We ran r2SCAN with HSE06 band edges on a film of LuSi on Si(111), with Te segregation (remark: this method failed its lab check) and found that its Schottky barrier height for electrons is 0.49 eV and its Schottky barrier height for holes is 0.63 eV.

We ran r²SCAN on a film of LaIr5 on AlGaN2(10-10) and found that its areal energy density of the interface is 0.73 J m⁻².